First-principles data

substrate-free Hf0.5Zr0.5O2 film with a thickness of 6 cation layers, cut parallel to the (001) plane of the polar Pca21 crystal, polar c axis, layer-by-layer Hf/Zr ordering, NH2⁻ and H⁺ adsorbed on the positive and negative faces respectively, each at 1 per 26 Å² by HSE06 on r²SCAN+rVV10 geometries (remark: not checked against measurements; sensitive to the arrangement of H) => vacuum level at the polarization's positive face minus that at its negative face -1.21 eV
gas-phase reaction In(OiPr)3 + H2O → In(OH)(OiPr)2 + iPrOH by ωB97M-V//PBE0-D3(BJ) (remark: not checked against measurements; the saddle lies below the separated products; the reactants first form a complex; the barrier from the reactants' complex may be much higher) => activation enthalpy at 298 K (one step, from separated reactants) -52.1 kJ/mol, Gibbs energy of activation at 298 K and 1 bar (one step, from separated reactants) -8 kJ/mol, Gibbs energy of activation at 500 K and 1 bar (one step, from separated reactants) 22 kJ/mol, Gibbs energy of activation at 700 K and 1 bar (one step, from separated reactants) 52 kJ/mol